{"compound": "TaW3Mo2", "space_group": "Cmm2, #35", "method": "HSE06", "density of states within about 0.2 eV of the Fermi level [states/eV per atom]": 0.340}
{"compound": "ordered Mg0.4Cd0.6Se", "space_group": "R-3m, #166", "method": "HSE06", "volume [Å³ per atom]": 22}
{"compound": "BaPdZn2Si", "space_group": "I4mm", "method": "HISS", "calculated band gap [eV]": 0.0}
{"compound": "ordered MgAl0.5Ga1.5O4", "space_group": "R-3m, #166", "system": "+1.5% [11-20]/[1-100] shear strain", "method": "r2SCAN", "remark": "without LO-TO splitting", "top optical phonon [cm⁻¹]": 718}
{"compound": "Mg2HgZnTeS3", "space_group": "Cm", "method": "r2SCAN", "hole mass (harmonic mean over directions) [m_e]": 0.448, "highest zone-centre vibration of the computed cell [cm⁻¹]": 339.6, "energy of mixing from Mg2HgZnS4 and Mg2HgZnTe4 in the I-42m structure [meV/atom]": 27.72}
{"compound": "TiFeIrIn", "space_group": "F-43m, #216", "method": "SCAN", "energy of formation [eV per atom]": -0.4}
{"compound": "ordered Si0.5Ge0.5", "space_group": "P63mc, #186", "method": "GW (G0W0@r²SCAN)", "calculated band gap [eV]": 1.1, "observed": "Si0.5Ge0.5 (alloy, amorphous): optical gap 1.45 eV (film, hydrogenated a-Si,Ge:H, about 50 at.% Ge, glow discharge, Tauc plot)"}
{"compound": "KSr2AsO", "space_group": "P4/mmm, #123", "method": "HSE06", "density [g/cm³]": 4.024, "mean distance to the nearest neighbour [Å]": 2.710, "lattice constant a [Å]": 5.030, "lattice constant c [Å]": 4.978, "mean distance from the K site to its 2 nearest neighbours [Å]": 2.489}
{"compound": "TiSi2C3", "space_group": "P3m1, #156", "system": "under 5 GPa pressure", "method": "PBEsol", "lowest optical phonon at the zone centre (negative if imaginary) [cm⁻¹]": 123.5, "mean lattice thermal conductivity at 300 K [W/(m K)]": 127.5, "lattice thermal conductivity across the c axis at 300 K [W/(m K)]": 161.8, "lattice thermal conductivity along the c axis at 300 K [W/(m K)]": 58.87, "mean lattice thermal conductivity at 300 K with a single isotope of each element [W/(m K)]": 145.1}
{"compound": "NbRu2In", "space_group": "Fm-3m, #225", "system": "lattice parameters set to HfRu2In values", "method": "r2SCAN", "calculated band gap [eV]": 0.0}
{"compound": "Au2AgIn2Sn", "space_group": "P-4m2, #115", "system": "-2.25% (001) biaxial strain", "method": "r2SCAN", "volume [Å³ per atom]": 23}
{"compound": "KAgO2", "space_group": "Cmcm, #63", "method": "r2SCAN", "volume [Å³ per atom]": 19}
{"compound": "LaPdGa", "space_group": "C2/m", "method": "r²SCAN+rVV10", "density of states within about 0.2 eV of the Fermi level [states/eV per atom]": 0.615}
{"compound": "PtCd3", "space_group": "C2/m, #12", "method": "LDA", "volume [Å³ per atom]": 18}
{"compound": "TiCuAl2", "space_group": "P4/mmm, #123", "method": "HISS", "elastic constant C13 [GPa]": 87.35, "elastic constant C33 [GPa]": 195.0, "elastic constant C44 [GPa]": 104.4, "Poisson's ratio (Hill average)": 0.237, "longitudinal speed of sound in a polycrystal [km/s]": 7.011, "transverse speed of sound in a polycrystal [km/s]": 4.117}
{"compound": "Ru2Co2Ni", "space_group": "P2/m, #10", "system": "-1% (001) biaxial strain", "method": "CHGNet 0.3.0 (machine-learned potential)", "energy relative to the unstrained cell [meV/atom]": 3.220, "mean in-plane stress, positive in tension [GPa]": -4.135}
{"compound": "MgHg2S3", "space_group": "Cmc21, #36", "method": "GW (G0W0@r²SCAN)", "calculated band gap [eV]": 1.7}
{"compound": "CuGa3As2Se2", "space_group": "P-4m2, #115", "system": "lattice parameters set to CuAl3As2Se2 values", "method": "r2SCAN", "calculated band gap [eV]": 0.3}
{"compound": "MgCd2Pd3Zn2", "space_group": "Immm, #71", "method": "r2SCAN", "density [g/cm³]": 9.078, "mean distance to the nearest neighbour [Å]": 2.722, "lattice constant a [Å]": 3.720, "lattice constant b [Å]": 4.120, "lattice constant c [Å]": 16.69, "mean distance from Mg to its 12 nearest neighbours [Å]": 2.881}
{"compound": "V4MgC2Sb", "space_group": "P-6m2, #187", "method": "r2SCAN", "density of states within about 0.2 eV of the Fermi level [states/eV per atom]": 0.715}
{"compound": "K3ClBr2", "space_group": "P-3m1", "system": "at 0.5 GPa", "method": "r²SCAN+D4", "remark": "without LO-TO splitting", "top optical phonon [cm⁻¹]": 177}
{"compound": "InSn", "space_group": "I41/amd, #141", "method": "PBEsol", "calculated band gap [eV]": 0.0, "observed": "InSn (phase not stated): band gap 0 eV (a metal, no gap)"}
{"compound": "YRu2GeSi", "space_group": "I4mm, #107", "method": "PBEsol", "shear modulus (Hill average) [GPa]": 72.50, "Young's modulus (Hill average) [GPa]": 188.2, "elastic constant C11 [GPa]": 245.9, "elastic constant C12 [GPa]": 112.7, "elastic constant C13 [GPa]": 112.7, "elastic constant C33 [GPa]": 229.5}
{"compound": "Ca6Mg2Cu3Ag", "space_group": "I4mm, #107", "method": "r2SCAN", "density [g/cm³]": 3.174, "mean distance to the nearest neighbour [Å]": 3.152, "lattice constant a [Å]": 5.043, "lattice constant c [Å]": 24.17, "mean distance from Ag to its 8 nearest neighbours [Å]": 3.119, "mean distance from Cu to its 8 nearest neighbours [Å]": 3.088}